Task: estimate the rev-vdW-DF2//r2SCAN+rVV10 result for the etch step (*O)2SiF2 + HCl(g) → (*O)SiClF2 + *OH (HCl breaking the Si-O back bond; once the site has reacted with 2 HF) on α-quartz SiO$_2$(0001) (bare, siloxane-bridged surface, no silanols) (1.44 nm² cell) (remark: r2SCAN+rVV10 missed its lab check on barriers).
Answer: E$_a$ (from the adsorbed state) 1.12 eV, relative TS energy (separated reactants = 0) 0.91 eV, reverse barrier 0.74 eV and overall E$_a$ (max. rise from any state to a later state) 1.12 eV